First-principles data

[r²SCAN] added Ru atom in a-CaMgSi2O6, charge +2, mean over cells' lowest sites (remark: a learned potential made the glass): Bader charge of Ru = 1.11 e, total spin magnetic moment = 1 μ_B
[r2SCAN on r2SCAN+rVV10 geometries] Ru(0001), with a quarter layer of O in hcp hollows (2×2), surface Ru atom (bonded to 9 Ru, and to O of the adsorbate; 1.2 Å below the adsorbate-free surface's top heavy atom) beside the adsorbed product of the step MeOH → OMe* + H* (MeOH dissociates at a bond to H), coverage 0.99 per nm² (remark: the product may have lower forms): Bader atomic charge q(Ru) in the electronic ground state = 0.16 e, QTAIM charge of Ru in the presence of the core hole, including the hole's charge = -0.14 e
[r²SCAN] titanium monosilicide [Pnma], vacancy-mediated ruthenium diffusion, on Ti's site, paired with a vacancy of Ti, axes b < c < a: net atomic charge of Ru from Bader analysis, lowest-energy state = -0.58 e, local magnetic moment on Ru in the most stable configuration = 0 μ_B, relaxation volume in the lowest-energy state = -6.5 Å³, shortest Ru-Si distance in the lowest-energy state = 2.47 Å
[r²SCAN] added Ru atom in a-Y2O3, charge +2, mean over cells (remark: a learned potential made the glass): Bader charge on the ruthenium (Ru) atom before migration = 0.95 e, M_tot (initial state of migration) = 2 μ_B, first-neighbor distance of Ru at the starting point of the migration path = 1.92 Å, strain energy of the glass in the initial state of migration = 1.63 eV